PbFePtO6 (P-3, #147) by r2SCAN meta-GGA => distance to the next valence band of its spin 0.03 eV
Sr3AcV2O8 (C2) by r2SCAN+U => distance to the next valence band of its spin 0.55 eV